Computed values

According to HSE12s, a (100) film of Y2Zn2Al (about 10 Å thick (on the ordered crystal's own axes), with Gd for the outermost Y) has a magnetic moment of 1.10 μB/atom.
According to PBEsol+SOC, the (110) surface of Tl2ReCl2Br4 (space group C2/m) (5.7 Å film) (remark: not the ground state) has a magnetic moment of 0.32 μB/atom.